DFT results

BaBPF₁₀ (P-62m), biaxially strained by +1% in the (0001) plane; GGA-PBE; me*: 0.71 m_e
PtNiAu₂ (P2/m); GGA-PBEsol; magnetic moment per atom: 0.04 μB/atom
Ni3Sn2Sb2 (C2/m); PET-OMat-S (machine-learned potential); E_f: -0.20 eV per atom
PbSrTi₂O₆ (P4mm), uniaxial [110] strain of -3%; GGA-PBEsol (remark: doubtful); hole effective mass (harmonic mean over directions): 1.450 m_e
MgZn4O5 (R3m), at 20 GPa; GGA-PBEsol; change in cell volume: -10.58 %
VMo₄Si₁₀ (I4/mmm), at a pressure of 7.5 GPa; revTPSS; density of electronic states g(E) within roughly 0.4 eV on either side of the Fermi level: 0.192 states/eV per atom
trisulfur dichloride (P2₁/c); r2SCAN+D3(BJ); E_f: -0.19 eV per atom
Re2S3Se (Cm); vdW-DF-cx; V/N: 18.1 Å^3/atom
ordered Sc₀.₅Al₀.₅N (C2/m), biaxially strained by -1.6% in the (010) plane; MACE-MPA-0+D3(BJ) (machine-learned potential); E_strain: 8.193 meV per atom; mean in-plane stress (negative in compression): -8.504 GPa
CeNi₄Ge (Cmmm); MACE-MPA-0 (machine-learned potential); K0: 151 GPa
Hf₃V₃Al₆C₁₀ (P-3m1), biaxially strained by -0.75% in the (0001) plane; GGA-PBEsol; V/N: 10.7 Å^3/atom
Na₃F₂Cl (C2/m); PET-MAD-S 1.6 (machine-learned potential); vt (polycrystal): 2.564 km/s; θD^el: 342.6 K
LiMnNiF₆ (C2/c); PBE+U; V/N: 11.0 Å^3/atom
spinel CuV₂S₄; LDA; theoretical energy band gap: 0.00 eV [measured: band gap = 0 eV (spinel, a metal, no gap)]
HfSiO4 (F-43m); LAK; theoretical energy band gap: 4.88 eV [measured: HfSiO4 (amorphous): band gap = 6.0 eV]
MoFeCu₂ (Pmmm); WC; density of electronic states g(E) within roughly 0.4 eV on either side of the Fermi level: 0.780 states/eV per atom; largest local magnetic moment (spin contribution): 1.850 Bohr magnetons
Cu₂GaAlO₄ (C2/m); SevenNet-l3i5 (machine-learned potential); K0: 159 GPa
Hf₂ZrSnS₈ (R3m); GGA-PBE; V/N: 21.4 Å^3/atom
ordered W₀.₂₅Mo₀.₇₅N (C2/m), strained +2.25% in shear between [100] and [010]; GGA-PBE; density of electronic states g(E) within roughly 0.2 eV on either side of the Fermi level: 0.458 states/eV per atom; E_strain: 4.127 meV per atom; shear stress τ: 5.779 GPa
NiCu₅ (C2/m), biaxially strained by +2% in the (001) plane; WC; density of electronic states g(E) within roughly 0.2 eV on either side of the Fermi level: 0.426 states/eV per atom
Li₂VNbO₆ (R-3); GGA-PBEsol; hole effective mass (harmonic mean over directions): 0.692 m_e
Fe₃NiB₂ (Fmm2), biaxially strained by +2% in the (001) plane; LDA; V/N: 8.5 Å^3/atom
Cs₃CoF₆ (Fm-3m); SevenNet-0 (machine-learned potential) (remark: not the ground state); minimum optical phonon frequency ω_min at the Γ point (imaginary modes negative): -53.42 cm^-1
Y₂GaN₃ (I4/mmm); r²SCAN; me*: 0.30 m_e
TaMoS₄ (P-6m2); LDA; density of electronic states g(E) within roughly 0.2 eV on either side of the Fermi level: 0.383 states/eV per atom
NaCd (Pmmn), uniaxial [100] strain of +2.4%; revPBE; density of electronic states g(E) within roughly 0.2 eV on either side of the Fermi level: 0.400 states/eV per atom
Ba₂AlSbO₆ (P4/mmm); GGA-PBE; minimum optical phonon frequency ω_min at the Γ point (imaginary modes negative): 107.0 cm^-1
ordered Ga₀.₅Al₀.₅N (P3m1), uniaxial [0001] strain of +2%; LDA; me*: 0.26 m_e
WSiO₄ (F-43m); PET-OMat-S (machine-learned potential); minimum optical phonon frequency ω_min at the Γ point (imaginary modes negative): -92.08 cm^-1
Ta₃Nb₄N₇ (I4mm); PET-OMat-S (machine-learned potential) (remark: without LO-TO splitting); maximum zone-center phonon frequency (no LO-TO splitting): 577 cm^-1
Cs₄TiSnCl₁₂ (P4/mmm), at a pressure of 1 GPa; HSEsol; theoretical energy band gap: 3.64 eV
GeSSe, freestanding sheet, uniaxial strain of +2.4% in the sheet plane, transverse to the shortest primitive vector; GGA-PBE; minimum optical phonon frequency ω_min at the Γ point (imaginary modes negative): 111.2 cm^-1